Calculated properties

Within AM05, a substitutional Au impurity (AuGe) (site 1 of 2) in Ge (P4₃2₁2, No. 96) (1 in every 48 substituted) (remark: doubtful: it includes the strain energy of another functional's geometry) is found to have a substitution energy of 1.07 eV.
Within LDA, a Cl-on-S substitution (ClS) (site 1 of 3) in wurtzite-stannite Cu₂CdSiS₄ (1 in every 16 substituted) (remark: doubtful: it includes the strain energy of another functional's geometry) is found to have a substitution energy of 1.71 eV.
Within PET-OMat-S+D3(BJ) (machine-learned potential), a Se-on-S substitution (SeS) in HgGe₂S₂ (R3̄m, No. 166) (1 in every 14 substituted) is found to have a substitution energy of 0.22 eV.
Within SOGGA, a Bi-on-Pb substitution (BiPb) (site 1 of 2) in Pb₃O₄ (Pbam, No. 55) (1 in every 12 substituted) (remark: doubtful: it includes the strain energy of another functional's geometry) is found to have a substitution energy of 0.10 eV.
A Sc-on-Ti substitution (Sc_{Ti}) in TiV₅ (C2/m, No. 12) (1 in every 4 substituted) was studied in r2SCAN, where its substitution energy equals 0.87 eV.
A Tl-on-Al substitution (Tl_{Al}) in V₇Al (R3̄m, No. 166) (1 in every 4 substituted) was studied in SevenNet-l3i5 (machine-learned potential), where its substitution energy equals 2.20 eV.
Within r2SCAN, a S-on-O substitution (SO) (next to 2 Bi and 1 In) in InBiO₄ (Cmmm, No. 65) (1 in every 16 substituted) is found to have a substitution energy of 2.83 eV.
I substituting for Te in Cu3NbS2Te2 (Cmm2) (1 in 8) was studied in r2SCAN+D3(BJ), where its substitution energy equals 0.83 eV.
Within r2SCAN+SOC, an Al-on-W substitution (AlW) in delta-WN (P6̄m2, No. 187) (1 in every 18 substituted) (remark: doubtful: it includes the strain energy of another functional's geometry) is found to have a substitution energy of -2.10 eV.
Within r2SCAN, a Ti-on-Zr substitution (TiZr) (8-fold site) in Zr₅MnSb₃ (P6₃/mcm, No. 193) (1 in every 20 substituted) is found to have a substitution energy of 0.48 eV.
Within PET-OMat-S (machine-learned potential), a Sb-on-S substitution (Sb_{S}) in Cu₃VS₃Se (R3m, No. 160) (1 in every 12 substituted) is found to have a substitution energy of 2.08 eV.
An Ag-on-Pd substitution (Ag_{Pd}) in V₂CoPd (P4/mmm, No. 123) (1 in every 8 substituted) was studied in HSE06, where its substitution energy equals 1.47 eV.